DFT results

With PBEsol, we obtain for RbLiBr₂ (space group Immm) a cell parameter a of 4.266 angstrom, a lattice constant b of 7.441 angstrom, a lattice parameter c of 15.43 angstrom, a ρ_calc of 3.421 g/cc, an average nearest-neighbor distance of 2.734 angstrom and an average distance between Rb and its 16 nearest neighbours of 3.901 angstrom.